Calculated properties

the aqueous cleavage of the Si-O bond of Si(OH)2F-OH by HF with HCl (3 further explicit waters, etchant at 1 mol/L, its parts already together, associative path) was studied in ωB97M-V/SMD//B3LYP-D4 (remark: this method missed its lab check), where its G(reactant complex) − G(separated reactants) at 25 °C equals 15.7 kJ/mol, its ΔG‡(TS1) vs. separated reactants (Si–F formation + H transfer, 25 °C) equals 43.8 kJ/mol, its relative Gibbs energy of intermediate 1 (adduct, 25 °C, separated reactants = 0) equals 22.5 kJ/mol, its ΔG(separated reactants → adduct Int2) at 25 °C equals 8.8 kJ/mol, its G(TS3, Si-O breaking) − ΣG(isolated reactants) at 25 °C equals 14.0 kJ/mol and its ΔG(separated reactants → product complex) at 25 °C equals -9.0 kJ/mol.
Within HSE06 on r2SCAN geometries, an O atom (of a hydroxyl; neighbours Ga at 1.96 Å (which has 5 O), Ga at 2.09 Å (5 O), In at 2.19 Å (6 O); H at 0.989 Å; 0.99 Å from the defect) at interstitial H (charge +1; as a hydroxyl; nearest metals Ga at 2.6 Å, Ga at 2.6 Å, In at 2.7 Å, Zn at 2.8 Å and Ga at 2.8 Å) in amorphous multicomponent oxide with In, Ga and Zn cations in a mole ratio of 2:3:1 (remark: such values missed their lab check; a learned potential made the glass; includes a lasting rearrangement of the glass) is found to have a ¹⁷O C_Q of -4.76 MHz and an asymmetry parameter η of the electric field gradient tensor of 0.40.
Within r2SCAN, a free-standing 0.57 nm thick (110) film of copper dialuminide (I4/mcm) (5 atomic planes, both surfaces truncated at the Al plane 1.35 Å above the next Al plane, ordered array of 4.9 Cl adatoms per nm² on the upper surface, current in the [1-1-1] direction at 300 K) (remark: not checked against measurements) is found to have a ballistic conductance per unit width at E − EF = +0.2 eV of 3.29 G₀/nm.
Within rev-vdW-DF2, an adsorbed H atom on Ru(10-15) in the presence of preadsorbed ethylcyclopentadienyl (1.8 nm⁻²) (A = 1.69 nm²) is found to have a net QTAIM charge on the adsorbate of -0.29 e, an adsorption-induced work function change of -0.03 eV and a highest harmonic vibrational frequency of the adsorbate of 1128 cm⁻¹.
Within HSE06, H_i in the interfacial region of Si3N4 on Si(111) (5.4 Å from interface 1 in a-Si3N4, bonded to 1 N for q = +1 and to 1 Si for q = -1) (remark: one site in one model) is found to have an integrated spin density in charge state +1 of 0.00 μ_B, a H–N bond length, the shortest bond of the H atom, in charge state +1 of 1.023 Å and an intrinsic atomic orbital charge, H atom, q = +1 of 0.30 e.
parallel bilayer MgCl2 with AbC BcA stacking (stacking listed bottom to top, anions in uppercase) was studied in r2SCAN+rVV10, where its interlayer separation measured between the facing planes of atoms equals 3.131 Å, its frequency of the shearing vibration between rigid layers equals 19.8 cm⁻¹ and its LB mode frequency (rigid-layer approximation) equals 42.4 cm⁻¹.
An F atom (bonded to Ta; F-Ta 1.84 Å) of intact adsorbed TaF5 on Si(111):H with a single H on every topmost Si atom (θ = 0.87 nm⁻²) was studied in PBEsol ΔSCF on r2SCAN+rVV10 geometries (remark: not checked against measurements), where its core-level F 1s binding-energy shift relative to F bonded to Ta in gaseous TaF5, a mean over 5 such atoms equals -1.59 eV.
A nearest-neighbor B(Mg)–Sc(Mg) pair in magnesium oxide (Fm-3m) (charge +2, Cs symmetry, local vibrational mode: the 2nd highest of 4) was studied in r2SCAN (remark: its lab check passed, but had no case like this), where its ¹¹B→¹⁰B isotope shift of the harmonic frequency for the defect's B atom equals 41.6 cm⁻¹ and its ¹⁶O → ¹⁸O isotope shift of the harmonic frequency for an O atom 1.41 Å from the defect B atom equals -8.5 cm⁻¹.
Within r2SCAN, cleavage through a sheet of Se on Si sites in the (111) plane of cobalt disilicide (Fm-3m) (fluorite-type structure, 2.05 Se per nm² (1 per 4 primitive surface cells), charge-neutral cell, cleaved between atomic planes 1.53 Å apart, Si-terminated on both sides) is found to have an unrelaxed W_sep at large separation of 2.771 J m⁻².
Within transition-state theory with Eckart tunneling on PW6B95-D3(BJ)//ωB97X-D3(BJ), the homogeneous gas-phase protolytic reaction between W(CH3)6 and N2H4 producing W(NH2NH)(CH3)5 and CH4 (remark: the same calculation in ωB97M-V missed its lab check on rates) is found to have a log10 of the high-pressure-limit rate constant (cm³ molecule⁻¹ s⁻¹) at 100 °C of -23.9, a log10 of the high-pressure-limit rate constant (cm³ molecule⁻¹ s⁻¹) at 200 °C of -22.4, a log10 of the high-pressure-limit rate constant (cm³ molecule⁻¹ s⁻¹) at 300 °C of -21.3 and a log10 of the high-pressure-limit rate constant (cm³ molecule⁻¹ s⁻¹) at 400 °C of -20.4.
Sr:ZrO2, tetragonal P42/nmc, 3.12% cation-site substitution with 1.56% compensating and 3.12% additional uncompensated O-site vacancies (cell and ions relaxed to zero stress, single Zr31SrO61 SQS cell) was studied in HSE06 (remark: not checked against measurements; the tetragonal cell is distorted, and is tetragonal only on average), where its shortest edge length of the pseudo-cubic unit cell equals 5.098 Å, its median of the three pseudocubic lattice parameters equals 5.108 Å and its largest of the three pseudocubic cell lengths equals 5.189 Å.
Within HSE06, Os(Ge) in rutile germanium dioxide (total spin moment of 0 μB in the +2 charge state and 1 μB in the +1 charge state) is found to have a (+2/+1) thermodynamic transition level above the valence band edge of 0.82 eV and a (+2/+1) thermodynamic transition level below the conduction band edge of 2.95 eV.